Calculated properties

- monoclinic Sc2Zn2Ga (C2/m, #12): r2SCAN resistivity times mean free path along worst axis 19.5 ×10⁻¹⁶ Ω m², spin polarisation of current 0.0 %
- orthorhombic LaYPdCu (Amm2, #38): r2SCAN resistivity times mean free path along worst axis 21.8 ×10⁻¹⁶ Ω m²
- tetragonal Ni15ZnSn4 (P4/mmm, #123): r2SCAN resistivity times mean free path along worst axis 36.4 ×10⁻¹⁶ Ω m², spin polarisation of current 22 %
- tetragonal Cr2Ni9Rh (P4/mmm, #123): r2SCAN resistivity times mean free path along worst axis 14.1 ×10⁻¹⁶ Ω m², spin polarisation of current 21 %
- orthorhombic Rh3Si (Pnma, #62): r2SCAN resistivity times mean free path along worst axis 20.6 ×10⁻¹⁶ Ω m²
- KPt(PO4)2 (P-3): r2SCAN resistivity times mean free path along worst axis 400 ×10⁻¹⁶ Ω m², spin polarisation of current -95 %
- Pd2Cu2P (Ccc2): r2SCAN resistivity times mean free path along worst axis 38.0 ×10⁻¹⁶ Ω m²
- rhombohedral LiFe6Ge5 (R-3m, #166): r2SCAN resistivity times mean free path along worst axis 41.6 ×10⁻¹⁶ Ω m², spin polarisation of current -18 %